[transition-state theory on r2SCAN+rVV10 (no better than guessing on published processes)] bare Cu(111) versus methylated amorphous SiO2 (a model of SiOCH), with 2.8 Si-CH3 and 1.4 OH per nm², initial uptake of bis(ethylcyclopentadienyl)ruthenium after the inhibitor acetic acid (100 Pa; a layer with a one-molecule gap in each cell wherever it stays, which leaves SiOCH with none), precursor at 10 Pa (remark: this method missed its lab check on sticking probabilities; first steps on ideal surfaces, not a film's selectivity; one patch of a glass that a learned potential made; the slab may have a lower form; this approach missed its lab check on selectivity; uptake on Cu(111) is rough; uptake on SiOCH may be too high): log10 of the relative uptake rate on Cu(111) versus SiOCH at 250 °C = 5.5, log10 of the relative uptake rate on Cu(111) versus SiOCH at 350 °C = 3.9